Calculated properties

According to DD-PBE0 on HSE06 geometries, Tc on the Ti site (TcTi) in tetragonal strontium titanium oxide (charge -1, spin 1, about C2h symmetry, nucleus: O with 2 Ti at 1.92 to 1.98 Å and 3 Sr at 2.74 to 2.78 Å, 4.39 Å from the atom with the most spin, mean of 4 alike) (remark: some of the distortion may be the host's own) has an isotropic ¹⁷O hyperfine coupling a of -0.62 MHz, an axial ¹⁷O hyperfine coupling b (A∥ = a + 2b) of -0.36 MHz, a quadrupole coupling eQVzz/h of ¹⁷O of -0.96 MHz and a net spin on the atom (in its Voronoi cell) of 0.001 electrons.

According to HSE06 hybrid DFT, the N–Zn complex (NO–ZnAl) in alpha-aluminium oxide (charge -1, spin 1/2, about C1 symmetry, nucleus: O with 3 Al at 1.82 to 1.92 Å and 1 Zn at 1.96 Å, 2.9 Å from the atom with the most spin) has an isotropic ¹⁷O hyperfine coupling a of -13.5 MHz, an axial ¹⁷O hyperfine coupling b (A∥ = a + 2b) of -4.68 MHz, a quadrupole coupling eQVzz/h of ¹⁷O of 2.35 MHz, a field-gradient asymmetry η of 0.36, a net spin on the atom (in its Voronoi cell) of 0.026 electrons and a net s spin on the atom (in its PAW sphere) of 0.002 electrons.

At the DD-PBE0 on HSE06 geometries level, the Be–H complex (Be_Ga–H_i) in β-gallia (charge +1, spin 1/2, on the Ga site with 4 O at a mean 1.84 Å, about C1 symmetry, nucleus: O with 3 Ga at 1.87 to 1.99 Å, 2.41 Å from the atom with the most spin) shows an isotropic ¹⁷O hyperfine coupling a of -50.2 MHz, an axial ¹⁷O hyperfine coupling b (A∥ = a + 2b) of -36.6 MHz, a quadrupole coupling eQVzz/h of ¹⁷O of 1.59 MHz and a net spin on the atom (in its Voronoi cell) of 0.214 electrons.

At the HSE06 hybrid DFT level, Ti on Mg's site next to a vacancy of Mg in MgO (Fm-3m) (charge +1, spin 1/2, about Cs symmetry, nucleus: O with 6 Mg at 2.08 to 2.15 Å, 2.96 Å from the atom with the most spin) (remark: HSE06, which gave the structure, may spread the hole too far) shows an isotropic ¹⁷O hyperfine coupling a of -1.25 MHz, an axial ¹⁷O hyperfine coupling b (A∥ = a + 2b) of -3.71 MHz, a quadrupole coupling eQVzz/h of ¹⁷O of -0.59 MHz, a field-gradient asymmetry η of 0.63, a net spin on the atom (in its Voronoi cell) of 0.020 electrons and a net p spin on the atom (in its PAW sphere) of 0.018 electrons.

At the HSE06 hybrid DFT level, Fe on the Ge site (FeGe) in rutile germanium oxide (P42/mnm) (charge 0, spin 1, about D2h symmetry, nucleus: O with 3 Ge at 1.88 to 1.91 Å, 3.93 Å from the atom with the most spin, mean of 8 alike) shows an isotropic ¹⁷O hyperfine coupling a of -0.44 MHz, an axial ¹⁷O hyperfine coupling b (A∥ = a + 2b) of -0.31 MHz, a quadrupole coupling eQVzz/h of ¹⁷O of 8.02 MHz, a field-gradient asymmetry η of 0.09, a net spin on the atom (in its Voronoi cell) of 0.002 electrons and a net p spin on the atom (in its PAW sphere) of 0.001 electrons.

At the r2SCAN on HSE06 geometries level, the C–W complex (CO–WHf) in ordered Hf0.5Zr0.5O2 (Pc) (polar orthorhombic phase, Hf and Zr in alternate (001) planes, charge +1, spin 1/2, on the O site with 2 Hf and 1 Zr at a mean 2.11 Å, about C1 symmetry, nucleus: O with 1 Hf at 2.14 Å, 2 Zr at 2.17 to 2.30 Å, 1 W at 2.18 Å and 1 O at 2.44 Å, 2.59 Å from the atom with the most spin) (remark: this charge is never the stable one; in a test radical the isotropic part was over 25% off the all-electron value) shows an isotropic ¹⁷O hyperfine coupling a of -35.0 MHz and an axial ¹⁷O hyperfine coupling b (A∥ = a + 2b) of -11.2 MHz.

According to DD-PBE0 on HSE06 geometries, Sc on the Si site (ScSi) in sinoite (disilicon dinitride oxide) (charge 0, spin 1/2, about C1 symmetry, nucleus: O with 2 Si at 1.61 to 1.64 Å, 2.64 Å from the atom with the most spin) has an isotropic ¹⁷O hyperfine coupling a of -14.3 MHz, an axial ¹⁷O hyperfine coupling b (A∥ = a + 2b) of -4.38 MHz, a quadrupole coupling eQVzz/h of ¹⁷O of -5.29 MHz and a net spin on the atom (in its Voronoi cell) of 0.023 electrons.

At the DD-PBE0 on HSE06 geometries level, the C–Hf complex (CO–HfZr) in monoclinic zirconium oxide (P21/c) (charge -1, spin 1/2, on the O site with 4 Zr at a mean 2.21 Å, about C1 symmetry, nucleus: O with 1 Hf at 2.15 Å and 3 Zr at 2.19 to 2.26 Å, 2.69 Å from the atom with the most spin) (remark: this charge is never the stable one) shows an isotropic ¹⁷O hyperfine coupling a of -8.77 MHz, an axial ¹⁷O hyperfine coupling b (A∥ = a + 2b) of -5.05 MHz, a quadrupole coupling eQVzz/h of ¹⁷O of -0.68 MHz and a net spin on the atom (in its Voronoi cell) of 0.032 electrons.

At the r2SCAN on HSE06 geometries level, the Si–Ti complex (SiHf–TiHf) in ferroelectric orthorhombic hafnium dioxide (charge +1, spin 1/2, about C1 symmetry, nucleus: O with 1 Si at 1.83 Å and 2 Hf at 2.47 to 2.58 Å, with the most spin) (remark: a lower, rearranged state exists; the electron may be partly the host's own; in a test radical the isotropic part was over 25% off the all-electron value) shows an isotropic ¹⁷O hyperfine coupling a of -91.2 MHz and an axial ¹⁷O hyperfine coupling b (A∥ = a + 2b) of -107 MHz.

According to HSE06 hybrid DFT, Ni on the Y site (NiY) in bixbyite yttrium(III) oxide (charge 0, spin 1/2, on the Y site with 6 O at a mean 2.28 Å, about Ci symmetry, nucleus: O with 3 Y at 2.20 to 2.25 Å and 1 Ni at 2.33 Å, 2.33 Å from the atom with the most spin, mean of 2 alike) has an isotropic ¹⁷O hyperfine coupling a of -34.6 MHz, an axial ¹⁷O hyperfine coupling b (A∥ = a + 2b) of -11.4 MHz, a quadrupole coupling eQVzz/h of ¹⁷O of -2.40 MHz, a field-gradient asymmetry η of 0.03, a net spin on the atom (in its Voronoi cell) of 0.065 electrons and a net s spin on the atom (in its PAW sphere) of 0.004 electrons.

According to r2SCAN on HSE06 geometries, the S–vacancy complex (SO–VO) in wurtzite zinc monoxide (P63mc) (charge +1, spin 1/2, about Cs symmetry, nucleus: O with 4 Zn at 1.93 to 2.00 Å, 1.93 Å from the atom with the most spin, mean of 2 alike) (remark: this charge is never the stable one; in a test radical the isotropic part was over 25% off the all-electron value) has an isotropic ¹⁷O hyperfine coupling a of -12.7 MHz and an axial ¹⁷O hyperfine coupling b (A∥ = a + 2b) of -4.58 MHz.

According to r2SCAN on HSE06 geometries, the B–N complex (BSi–NO) in hafnon (hafnium(IV) silicate) (charge -1, spin 1/2, about Cs symmetry, nucleus: O with 1 Si at 1.62 Å and 2 Hf at 2.11 to 2.25 Å, 2.86 Å from the atom with the most spin, mean of 2 alike) (remark: in a test radical the isotropic part was over 25% off the all-electron value) has an isotropic ¹⁷O hyperfine coupling a of -2.56 MHz and an axial ¹⁷O hyperfine coupling b (A∥ = a + 2b) of -1.64 MHz.

At the PBEsol on HSE06 geometries level, Hf on Si's site next to Sn on Si's site in alpha-quartz SiO2 (P3221) (charge -1, spin 1/2, about C1 symmetry, nucleus: O with 2 Si at 1.61 to 1.62 Å, 3.14 Å from the atom with the most spin) (remark: a lower, rearranged state exists) shows an isotropic ¹⁷O hyperfine coupling a of -39.7 MHz, an axial ¹⁷O hyperfine coupling b (A∥ = a + 2b) of -3.79 MHz, a quadrupole coupling eQVzz/h of ¹⁷O of -5.38 MHz and a net spin on the atom (in its Voronoi cell) of 0.060 electrons.

According to PBEsol on HSE06 geometries, the vacancy–H complex (Va_O–H_i) in zircon-type ZrSiO4 (charge 0, spin 1/2, about Cs symmetry, nucleus: O with 1 Si at 1.63 Å and 2 Zr at 2.18 to 2.20 Å, 2.18 Å from the atom with the most spin) (remark: this charge is never the stable one) has an isotropic ¹⁷O hyperfine coupling a of 7.88 MHz, an axial ¹⁷O hyperfine coupling b (A∥ = a + 2b) of -1.12 MHz and a net spin on the atom (in its Voronoi cell) of 0.042 electrons.